DFT results

Task: estimate the HSE06 result for Fe2 Mg1 O3 [Immm, #71].
Answer: total magnetic moment per atom 1.33 μ_B/atom

Q: What does HSE12s give for MnCd3O4 [Pmmm]?
A: The total magnetic moment per atom is 0.00 μ_B/atom.